Simulation summary

SevenNet-l3i5 (machine-learned potential) gives BaFe2ZrO6 (P4/mmm) a lowest optical-branch frequency at the BZ center (negative for an imaginary mode) of -259.4 1/cm.

DFT-PBE gives HfWSiPd (Pmmm) a lowest optical-branch frequency at the BZ center (negative for an imaginary mode) of 88.55 1/cm.

MACE-MPA-0 (machine-learned potential) gives Ge4Se3S (Pm-3m) a lowest optical-branch frequency at the BZ center (negative for an imaginary mode) of -127.0 1/cm.

PBE+D3(BJ) gives MgCaAsI (Pmm2) (+1% biaxial strain in the (001) plane) a lowest optical-branch frequency at the BZ center (negative for an imaginary mode) of 35.22 1/cm.

DFT-PBEsol predicts that LuYSi2O7 (C2) has a lowest optical-branch frequency at the BZ center (negative for an imaginary mode) of 100.3 1/cm, a direction-averaged optical dielectric constant of 3.301 and an orientationally averaged refractive index in the long-wavelength limit of 1.817.

PBE+D3(BJ) gives B1 AgCl (+2.4% biaxial strain in the (111) plane, other dimensions held) a lowest optical-branch frequency at the BZ center (negative for an imaginary mode) of 92.00 1/cm.

MACE-MPA-0 (machine-learned potential) gives ordered Ge0.75Si0.25 (P3m1) a lowest optical-branch frequency at the BZ center (negative for an imaginary mode) of 83.57 1/cm.

DFT (LDA) gives rock-salt ZrN (+2% biaxial strain in the (001) plane) a lowest optical-branch frequency at the BZ center (negative for an imaginary mode) of 462.2 1/cm.